First-principles data

formula  space group  theory  remark  result  experimental value
Fm-3m CaO(100) on Pna21 MgSiN2(100)  -  r2SCAN+rVV10  -  W<sub>sep</sub> 1.53 J/m²; shortest film–substrate distance 1.72 Å; interface dipole -2.65 eV  -
BeS(100) (F-43m)/BaTe<sub>2</sub>(112) (I4/mcm) stack, fit 3  -  r2SCAN+rVV10 with HSE06 band edges  -  barrier height for holes going from BeS to BaTe<sub>2</sub> -1.55 eV; barrier height for electrons going from BaTe<sub>2</sub> to BeS 1.45 eV  -
NbN(100) (Fm-3m) deposited on Si(100) (Fd-3m)  -  r2SCAN+rVV10 with HSE06 band edges  this method failed a lab check: a barrier's change between two metals on one substrate  Schottky barrier to the conduction band 1.03 eV; Schottky barrier to the valence band 0.0869 eV  -
Cr<sub>2</sub>Mn<sub>3</sub>Ga  No. 123  r²SCAN  -  heat of formation -0.06 eV per atom  -
Nb<sub>3</sub>Au(111) (Pm-3n) deposited on SrS<sub>2</sub>(100) (I4/mcm)  -  r2SCAN+rVV10 with HSE06 band edges  this method failed a lab check: a barrier's change between two metals on one substrate  Schottky barrier to the conduction band 0.919 eV; Schottky barrier to the valence band 1.46 eV  -
Mg<sub>3</sub>Se<sub>2</sub>S  No. 9  HSE  -  calculated band-gap energy 3.81 eV  -
P21/m HfS3(001) on I-42d CuBS2(101)  -  r2SCAN+rVV10  -  W<sub>sep</sub> 0.534 J/m²; shortest film–substrate distance 2.24 Å; interface dipole -0.239 eV  -
Pnma NiSi(001) on P21/c MoO2(100), fit 3  -  r2SCAN+rVV10  -  W<sub>sep</sub> 2.00 J/m²; shortest film–substrate distance 1.68 Å; Φ(NiSi) − Φ(MoO<sub>2</sub>) 0.252 eV  -
Ti<sub>3</sub>InN(100) (Pm-3m) on GeTe(100) (Fm-3m)  -  r2SCAN+rVV10  -  shortest film–substrate distance 2.49 Å; interface dipole -0.750 eV  -
Pm-3m TiRu(110) on F-43m ZnS(110)  -  r2SCAN+rVV10 with HSE06 band edges  this method failed a lab check: a barrier's change between two metals on one substrate  Schottky barrier to the conduction band 0.806 eV; Schottky barrier to the valence band 2.60 eV  -
Au contact to ZnS(001)  -  r2SCAN with HSE06 band edges  this method failed a lab check: a barrier's change between two contacts on one III–V crystal; this method failed a lab check: a barrier's change between two nitrides or other such compounds on Si or Ge  Schottky barrier to the conduction band 1.67 eV; Schottky barrier to the valence band 1.69 eV  Au on ZnS: Schottky barrier for electrons 2 eV (300 K, vacuum cleaved, photoresponse)
RbH(100) (Fm-3m) on Ca<sub>4</sub>Bi<sub>2</sub>O(001) (I4/mmm)  -  r2SCAN+rVV10  -  W<sub>sep</sub> 0.439 J/m²; shortest film–substrate distance 2.36 Å; interface dipole -2.68 eV  -
ScAlN<sub>2</sub>(010) (Pmc2<sub>1</sub>) [wurtzite (10-10)] on Ca<sub>4</sub>Sb<sub>2</sub>O(001) (I4/mmm)  -  r2SCAN+rVV10  -  W<sub>sep</sub> 1.08 J/m²; shortest film–substrate distance 2.52 Å; interface dipole -1.53 eV  -
ZrFe<sub>6</sub>Ge<sub>6</sub>  No. 191  r²SCAN  -  magnetic moment 0.00 μB/atom  -
SiC(110) (F-43m) on La<sub>2</sub>Zr<sub>2</sub>O<sub>7</sub>(110) (Fd-3m)  -  r2SCAN+rVV10  -  W<sub>sep</sub> 1.37 J/m²; shortest film–substrate distance 1.67 Å; interface dipole 1.50 eV  -
Cu<sub>2</sub>MgSiSe<sub>4</sub>(010) (Pmn2<sub>1</sub>) on Cu<sub>3</sub>PSe<sub>4</sub>(010) (Pmn2<sub>1</sub>)  -  r2SCAN+rVV10  -  W<sub>sep</sub> 0.713 J/m²; shortest film–substrate distance 2.38 Å; interface dipole -0.0860 eV  -
Al3Si on amorphous Al2O3  -  r²SCAN  a learned potential made the glass; this method failed a lab check: effective work function on HfO₂  WF_eff 3.62 eV  -
La<sub>2</sub>O<sub>2</sub>Te(103) (I4/mmm) on Cu<sub>2</sub>O(110) (Pn-3m)  -  r2SCAN+rVV10  -  shortest film–substrate distance 1.82 Å; interface dipole -0.589 eV  -
ZrSe2 on GeS  -  r2SCAN+rVV10 with HSE06 band edges  this method failed a lab check: barrier for holes  barrier height for holes going from GeS to ZrSe<sub>2</sub> 0.381 eV  -
Nb(110) (Im-3m) deposited on YN(100) (Fm-3m)  -  r2SCAN+rVV10 with HSE06 band edges  this method failed a lab check: a barrier's change between two metals on one substrate  Schottky barrier to the conduction band -0.238 eV; Schottky barrier to the valence band 1.30 eV  -
GaN with an amorphous Y<sub>0.6</sub>B<sub>0.4</sub>O<sub>1.5</sub> overlayer  -  r²SCAN  a learned potential made the glass  gate insulator density ρ<sub>ins</sub> 4.19 g/cm³; electronic dielectric constant of the gate insulator 3.25  -
I-42m Cu2HgGeS4(110) on Fd-3m La2Zr2O7(110)  -  r2SCAN+rVV10 with HSE06 band edges  -  barrier height for holes going from Cu<sub>2</sub>HgGeS<sub>4</sub> to La<sub>2</sub>Zr<sub>2</sub>O<sub>7</sub> 2.22 eV; barrier height for electrons going from La<sub>2</sub>Zr<sub>2</sub>O<sub>7</sub> to Cu<sub>2</sub>HgGeS<sub>4</sub> -2.24 eV  -
ordered Ba<sub>0.5</sub>Sr<sub>0.5</sub>Pb<sub>3</sub>  No. 166  r²SCAN  -  magnetic moment 0.00 μB/atom  -
Fm-3m TiC(100) on Fm-3m Ag(100)  -  r2SCAN+rVV10  -  W<sub>sep</sub> 1.61 J/m²; shortest film–substrate distance 2.35 Å; Φ(TiC) − Φ(Ag) 0.312 eV  -